Computed values

Cu2CdSnSSe3 (No. 8), Se-site Cl (site 2 of 2), 1 in 12 / HSE (remark: doubtful: it includes the strain energy of another functional's geometry) / energy of substitution: 0.36 eV
Zr5NbCN5 (No. 123), Nb-site Ta, 1 in 4 / r2SCAN+SOC (remark: doubtful: it includes the strain energy of another functional's geometry) / energy of substitution: 0.31 eV